{"compound": "SnPtS4", "space_group": "P2/m, No. 10", "method": "PBE+D3(BJ)", "electron effective mass m* [m_0]": 0.47}
{"compound": "ScInGa2O6", "space_group": "Cm, No. 8", "method": "PBE", "electron effective mass m* [m_0]": 0.30}
{"compound": "MgHg3Zn4S8", "space_group": "R3m", "method": "PBEsol", "electron effective mass m* [m_0]": 0.10}
{"compound": "ordered In0.5Ga0.5S", "space_group": "P63mc, No. 186", "method": "PBE+D3(BJ)", "electron effective mass m* [m_0]": 0.16}